| Formula | Case | Functional | Remark | Initial-state In 1s binding-energy shift (relative to its element's mean in the defect-free film) [eV] | Initial-state In 1s binding-energy shift (relative to the same atom without the defect) [eV] |
|---|---|---|---|---|---|
| amorphous InGaZnO4 | In atom (with a share of the trapped electrons; neighbours O at 2.17, 2.22 and 2.23 Å; nearest metal Zn at 2.58 Å; 1.42 Å from the defect) at an O vacancy holding one H (charge -1; as H on metal; the missing O was bonded to 1 In and 3 Zn; nearest metals In at 1.4 Å, Zn at 2.2 Å, Zn at 2.4 Å, Zn at 3.0 Å and In at 3.2 Å) | r2SCAN | not checked against measurements; a learned potential made the glass; metals trap two of the electrons, and in HSE06 such forms are almost never as stable as charge +1; includes a lasting rearrangement of the glass; without the cell's charged background, about 0.2 eV higher per unit of positive charge; with the core hole its sign may differ | 0.19 | 0.20 |